DFT results

- Ag2HgSnS2TeSe (space group P1): GGA-PBEsol volume per atom 26.7 Å³ per atom